LaZnSnH (space group P4/nmm) | DFT (r2SCAN) | calculated band gap with spin-orbit coupling: 0.00 eV
Ca2Pd4AgSb3 (space group P-4m2, No. 115) | DFT (r2SCAN) | calculated band gap with spin-orbit coupling: 0.00 eV
MnTaTe4 (space group P-3m1, No. 164) | r²SCAN+rVV10 | calculated band gap with spin-orbit coupling: 0.00 eV
BaSbAs2 (space group C2/m) | hybrid DFT (HSE06) | calculated band gap with spin-orbit coupling: 0.00 eV
Ba3Rh2IrO9 (space group R-3m) | DFT (r2SCAN) | calculated band gap with spin-orbit coupling: 0.00 eV
ordered HgTe0.5S0.5 (space group I-42d, No. 122) | hybrid DFT (HSE06) | calculated band gap with spin-orbit coupling: 0.00 eV
CaBiAuSe3 (space group P2_1/m, No. 11) | hybrid DFT (HSE06) | calculated band gap with spin-orbit coupling: 0.00 eV
ZrNi9Sb2 (space group P4/mmm) | DFT (r2SCAN) | calculated band gap with spin-orbit coupling: 0.00 eV